Within r²SCAN, Ga replacing Cd in a sheet of CdBr₂ (cadmium bromide) (on 1 of 12 sublattice sites) is found to have a substitution energy of 1.53 eV.